First-principles data

MgCd5SeTe5 (Pm, #6), As-on-Te substitution (AsTe) (site 1 of 5), sublattice concentration 1/10 / r2SCAN / lattice constant a: 7.822 Å / lattice constant b: 4.541 Å / lattice constant c: 11.20 Å / mean distance from the doped site to its 4 nearest neighbours: 2.606 Å / change in volume per atom: -1.980 %
Cr2GaC (R-3m, #166), neutral Ga vacancy (VGa), 28-atom supercell, elemental reference states / PBEsol / formation energy: 1.92 eV
MgSi2O5 (001) surface (Cmcm, #63), 9.6 Å thick / r2SCAN / ionization energy: 7.60 eV
TiAl3Cu12 (Fmm2, #42) / PBEsol / density of states within about 0.4 eV of the Fermi level: 0.312 states/eV per atom / energy of mixing from TiCu3 and AlCu3 in the Pmmn structure: 8.210 meV/atom
ordered InP0.5Sb0.5 (010) surface (Cm, #8), 6.6 Å thick / HISS+SOC / calculated band gap: 1.03 eV
Cu3AsSe4 (P-43m, #215), Br-on-Se substitution (BrSe), sublattice concentration 1/16 / optPBE-vdW / density of states within about 0.4 eV of the Fermi level: 0.470 states/eV per atom
CdIn4P4Se (11-20) surface (R3m, #160), 6.3 Å thick / PBEsol / ionization energy: 5.26 eV
V2PdAgS4 (P-3m1, #164) / PBEsol+DMFT / largest lasting moment of a d shell in the paramagnet: 0.221 μB / largest instantaneous moment of a d shell: 1.815 μB / mass enhancement of the quasiparticles: 1.325